Crystal  System  Functional  Remark  Segregation energy from its most stable site in bulk Cu (negative if bound) (most stable site) [eV]
Ta at the Σ9 symmetric tilt GB in fcc Cu with boundary plane (114) and tilt axis [1-10]  solute coverage of 0.92 nm⁻²  RPBE  the same calculation in r2SCAN missed its lab check; a lower structure may exist  -0.45